Computed values

YScAs in P4/nmm, (100) surface, 8.1 Å film by PBEsol → work function 3.40 eV
(101̄1) FePt₃ surface in P6₃/mmc, 9.7 Å slab by PBEsol → surface energy 2.13 J/m2